DFT results

formula, system, theory, remark, result
"Si-Si bond of SiHF-Si on an edge of an H-terminated ten-atom silicon cluster (a (100) surface model), oxidized by H2O2 in the presence of NH3 in water", "microsolvated by 3 additional waters, 1 M etchant with its components preassociated, oxidation via a stepwise route", r2SCAN-D4/SMD//B3LYP-D4, "this method missed its lab check; in ωB97M-V/SMD it lies below a neighboring minimum, so is no barrier from that side", Gibbs free energy of the first transition state (Si-O bond formation and H transfer) relative to the separated reactants at 25 °C 20.4 kJ/mol
aqueous-phase oxidation of Cd(OH)(H2O)2-TeH (a model cluster for CdTe) with H2O2 at the Cd-Te bond, "microsolvated by 3 additional H2O, c(etchant) = 1 mol/L, oxidation in multiple steps", ωB97M-V/SMD//B3LYP-D4, "this method missed its lab check; a structure keeps a stray imaginary mode; probably too high, as this functional overestimates saddles with a long O-O bond; includes the metal's uptake of water; the metal may hold too few waters", "Gibbs energy of the first transition state relative to the separated reactants (Te-O forms, O-O breaks and H transfer, 25 °C) 92.6 kJ/mol"
the aqueous cleavage of the Ge-Ge bond of GeH2(OH)-GeH3 (a cluster model of germanium) by water (helped by NH3), "3 further explicit waters, etchant at 1 mol/L, associative path", ωB97M-V/SMD//B3LYP-D4, "this method missed its lab check; in ωB97M-V/SMD it lies below a neighboring minimum, so is no barrier from that side", Gibbs free energy of the first transition state (Ge-O bond formation and H transfer) relative to the separated reactants at 25 °C 49.7 kJ/mol
"HF-driven scission of the Ge–O bond of Ge(GeH3)3–OGeH3, a cluster model of native germanium oxide, in aqueous solution", "microsolvated by 3 extra waters, 1 mol/L etchant, associative route", ωB97M-V/C-PCM//B3LYP-D4, "this method missed its lab check; no saddle was found, so a constrained structure stands in for it", "first transition-state free energy referenced to the reactants at infinite separation (germanium–fluorine bond formation, 25 °C) 107.7 kJ/mol; free energy of the second transition state (Ge–O bond breaking) relative to the isolated reactants at 25 °C 23.1 kJ/mol"
the aqueous cleavage of the Si-O bond of Si(OH)3-OSi(OSiH3)3 (a cluster model of SiO2) by water, "3 further explicit waters, in pure water, associative path", r2SCAN-D4/SMD//B3LYP-D4, "this method missed its lab check; in ωB97M-V/SMD it lies below a neighboring minimum, so is no barrier from that side", "first transition-state free energy referenced to the reactants at infinite separation (silicon–oxygen bond formation, 25 °C) 47.0 kJ/mol; relative free energy of the second transition structure (H transfer) at 25 °C, with the sum of the isolated reactants set to zero 65.4 kJ/mol; fourth transition-state free energy with respect to infinitely separated reactants (silicon–oxygen bond cleavage, 25 °C) 71.6 kJ/mol"
aqueous-phase scission of the hafnium–oxygen bond in Hf(OH)3-OHf(OH)3 (a molecular model for HfO2) by H3PO4, "1 further explicit water, 1 mol/L etchant, metal-first pathway (the new group binds the metal first)", ωB97M-V/SMD//B3LYP-D4, "this method missed its lab check; in ωB97M-V/SMD it lies below a neighboring minimum, so is no barrier from that side; includes the metal's uptake of water; the metal may hold too few waters; forms with a further bridge, which can be much lower, were left out", "first transition-state free energy referenced to the reactants at infinite separation (hafnium–oxygen bond formation, 25 °C) -48.7 kJ/mol"
aqueous-phase oxidation of Cd(OH)(H2O)2-SeH (a model cluster for CdSe) with Br2 at the Cd-Se bond, "microsolvated by 3 additional H2O, c(etchant) = 1 mol/L, oxidation in multiple steps", PBE0-D3(BJ)/SMD//B3LYP-D4, "this method missed its lab check; no saddle was found, so a constrained structure stands in for it; includes the metal's uptake of water; the metal may hold too few waters", "first transition-state free energy referenced to the reactants at infinite separation (selenium–bromine bond formation, 25 °C) 6.4 kJ/mol; free energy of the Se–Br bond-forming transition state TS3 relative to the isolated reactants at 25 °C -75.3 kJ/mol"
"HF2⁻-driven scission of the Ge–O bond of Ge(GeH3)3–OGeH3, a cluster model of native germanium oxide, in aqueous solution", "microsolvated by 3 extra waters, 1 mol/L etchant, associative route", ωB97M-V/C-PCM//B3LYP-D4, "this method missed its lab check; no saddle was found, so a constrained structure stands in for it", "first transition-state free energy referenced to the reactants at infinite separation (germanium–fluorine bond formation, 25 °C) 77.6 kJ/mol"